DFT results

According to DFT-r2SCAN, orthorhombic Co8Si31B (space group Pmm2) (no spin) has a crystallographic density Dx of 4.09 g/cm^3, a cohesive energy of 4.80 eV/atom and an electronic DOS g(EF) of 0.183 per eV per atom.

At the DFT-r2SCAN level, Zr4C3Bi (space group P63/mmc) shows a crystallographic density Dx of 7.99 g/cm^3, an E_hull (compound itself excluded from the hull) of 5 meV per atom, a cohesive energy of 6.87 eV/atom and an electronic DOS g(EF) of 0.28 per eV per atom.

At the DFT-r2SCAN level, Ba3CaPb2O8 (space group Pm) shows a crystallographic density Dx of 6.92 g/cm^3, an E_hull (compound itself excluded from the hull) of 72 meV per atom and a cohesive energy of 4.77 eV/atom.

According to DFT-r2SCAN, Hf2In2AlC4 (space group P63/mmc) has a crystallographic density Dx of 8.77 g/cm^3, a cohesive energy of 5.79 eV/atom and an electronic DOS g(EF) of 0.208 per eV per atom.

According to r2SCAN+rVV10, tetragonal InCu2BSe4 (space group I-4) has a crystallographic density Dx of 5.81 g/cm^3, an E_hull (compound itself excluded from the hull) of 44 meV per atom and a cohesive energy of 3.84 eV/atom.

According to DFT-r2SCAN, MgAl2C2 (space group P3m1) has a crystallographic density Dx of 2.77 g/cm^3 and a cohesive energy of 4.78 eV/atom.

According to r2SCAN+U, triclinic yttrium copper ruthenium oxide Y24Cu7RuO48 (space group P1) has a crystallographic density Dx of 5.52 g/cm^3 and an E_hull (compound itself excluded from the hull) of 56 meV per atom.

According to DFT-r2SCAN, monoclinic Ge5F12 (space group P21/c) has a crystallographic density Dx of 3.83 g/cm^3, an E_hull (compound itself excluded from the hull) of -1 meV per atom and a cohesive energy of 4.08 eV/atom.

According to r2SCAN+rVV10, cubic barium bismuth oxide Ba3BiO (space group Pm-3m) has a crystallographic density Dx of 6.68 g/cm^3.

Experimentally, CsYCdSe3 (Cmcm) has a density of 5.114 g/cm³ (orthorhombic, 153 K, calculated from X-ray cell). According to r2SCAN+rVV10, orthorhombic cesium yttrium cadmium selenide CsYCdSe3 (space group Cmcm) has a crystallographic density Dx of 5.09 g/cm^3, an E_hull (compound itself excluded from the hull) of -7 meV per atom and a cohesive energy of 4.04 eV/atom.

At the optB88-vdW level, SnSb4Se4 (space group P-3m1) shows a crystallographic density Dx of 5.88 g/cm^3, an E_hull (compound itself excluded from the hull) of 5 meV per atom and an electronic DOS g(EF) of 0.03 per eV per atom.

At the DFT-r2SCAN level, tetragonal TiRh2Cu intermetallic (space group P4/mmm) shows a crystallographic density Dx of 9.70 g/cm^3, an E_hull (compound itself excluded from the hull) of 27 meV per atom, a cohesive energy of 5.43 eV/atom and an electronic DOS g(EF) of 0.48 per eV per atom.